Crystal; Space group; Case; measured; Method; Remark; Conduction band minimum below the vacuum level [eV]
wurtzite AlSb (11-20) surface; -; d_slab = 13.1 Å; AlSb (zincblende, F-43m): electron affinity = 3.65 eV; WC; -; 3.73
θ-Al₂O₃ (100) surface; C2/m; d_slab = 5.7 Å; Al2O3 (amorphous): electron affinity = 3 eV; DFT-PBEsol; -; 2.75
orthorhombic AlOCl; Pmmn; two-dimensional crystal, 1L; -; DFT (LDA); -; 2.34
wurtzite InN (10-10) surface; P6₃mc; d_slab = 12.3 Å; InN (P63mc): electron affinity = 5.8 eV (approximate value); DFT-PBEsol; -; 4.98
Ge₂Sb₄Se₃Te₅; -; neutral vacant Te site (site 1 of 5) in a sheet, periodic cell with 28 atoms; -; SCAN; doubtful; 5.32
β-GaS; P63/mmc; sheet, 2 layers; -; PBE+D3(BJ); -; 3.84
trigonal La₂O₃ (0001) surface; P-3m1; d_slab = 5.9 Å; La2O3 (P-3m1): electron affinity = 1.9 eV; DFT (r2SCAN); -; 1.39
rhombohedral Cs₄CdAsP (11-20) surface; R3m; d_slab = 15.5 Å; -; DFT-PBEsol; -; 1.97
orthorhombic TlI; Cmcm; two-dimensional crystal, 4 layers thick; TlI (Cmcm): electron affinity = 3 eV; DFT (LDA); -; 3.36
BiGaO3; R3c; (11-20) surface, 11.0 Å film; -; HSE06@PBE; -; 3.75
tetragonal SnTiO₄ (110) surface; I4₁md; d_slab = 7.1 Å; -; rVV10; -; 5.73
Cu2InAlO4; R-3m; (11-20) surface, 7.7 Å film; -; DFT-PBE; -; 4.18
trigonal Zn₂PI (11-20) surface; P3m1; d_slab = 4.0 Å; -; DFT-PBEsol; -; 3.04
cooperite (PtS); -; (101) slab, d_slab = 12.2 Å; -; DFT-PBEsol; -; 5.11
rhombohedral PbSnSSe (11-20) surface; R3m; d_slab = 6.3 Å; -; HSE06@PBE; -; 3.84
AlIn5N6; P31m; (10-10) surface, 15.8 Å film; -; DFT (LDA); -; 5.23
HfTiSi₂Te₈; -; two-dimensional crystal; -; DFT-PBE; -; 4.08
InGaSeTe; P3m1; sheet, 2 layers; -; PBE+D3(BJ); -; 3.91
In3Al2P5; I-4m2; (100) surface, 4.0 Å film; -; DFT (r2SCAN); -; 3.65
rhombohedral Al₂CS (11-20) surface; R3m; d_slab = 10.4 Å; -; DFT-PBE; -; 3.81
tetragonal BaZn₂P₂ (100) surface; I4/mmm; d_slab = 5.9 Å; -; DFT (r2SCAN); -; 3.54
rhombohedral CdHgS₂ (11-20) surface; R3m; d_slab = 4.1 Å; -; DFT-PBEsol; -; 4.11
orthorhombic CaZn₃O₄ (010) surface; Amm2; d_slab = 11.8 Å; -; DFT-PBEsol; -; 4.05
quartz-type GeO₂ (0001) surface; -; d_slab = 9.6 Å; -; hybrid DFT (HSE06); -; 4.48